HSE gives ZrCoAs [F-43m] (+1.2% biaxial strain in the (001) plane) a theoretical smallest direct gap of 2.535 eV, a strain energy per atom of 4.639 meV atom⁻¹ and a direction-averaged in-plane stress σ_ip (positive for tension) of 3.983 GPa.

r2SCAN+SOC gives Mg₃PCl₃ [Pm] a theoretical smallest direct gap of 2.484 eV.

HSE03 predicts that B₂NP [P4̄m2] has a theoretical smallest direct gap of 1.154 eV.

LC-ωPBE gives Li2MgHgBi2 [P-4m2] a theoretical smallest direct gap of 3.071 eV.

HSE gives ZnAl2SnO6 [R3] a theoretical smallest direct gap of 4.576 eV.

r²SCAN predicts that Be₄TeSe₃ [Amm2] has a theoretical smallest direct gap of 3.082 eV.

HSEsol predicts that Be2CdZn2Te5 [I-4m2] has a theoretical smallest direct gap of 2.279 eV, an orientationally averaged effective hole mass (harmonic average) of 0.288 m_0, a Hill shear modulus of 27.22 GPa, an aggregate Young's modulus Y (VRH) of 70.02 GPa, a C11 of 95.32 GPa and a C12 of 23.92 GPa.

AM05 predicts that post-perovskite MgSiO₃ (under uniaxial strain of -2% in the [010] direction) has a theoretical smallest direct gap of 5.112 eV. Experimentally, unstrained MgSiO3 (enstatite, Pbca) has a band gap of 8.8 eV (300 K, normal-incidence specular reflectance).

rev-vdW-DF2 predicts that LiZrAsO₅ [C2/c] has a theoretical smallest direct gap of 3.786 eV.

HSE predicts that Cs₂SrH₄ [I4/mmm] (lattice fixed to that of Cs₂CaH₄) has a theoretical smallest direct gap of 3.779 eV.

WC predicts that BaTiN₂ [P4/nmm] has a theoretical smallest direct gap of 0.751 eV.

B1WC predicts that YSc2In3Se6 [C2/m] has a theoretical smallest direct gap of 1.467 eV.

WC predicts that MgSc₂SnN₄ [I4̄2m] has a theoretical smallest direct gap of 2.464 eV.

HSE predicts that Hg2Zn3S5 [R3m] has a theoretical smallest direct gap of 1.575 eV.

RS-DDH predicts that Mg₂SiO₄ [Cmc2₁] (under 5 GPa) has a theoretical smallest direct gap of 8.515 eV. As measured, Mg2SiO4 (forsterite, olivine, Pnma) at ambient pressure has a band gap of 8.8 eV (approximate).

r2SCAN+D3(BJ) predicts that AlGa3P2As2 [P3m1] (at 4 GPa) has a theoretical smallest direct gap of 1.456 eV.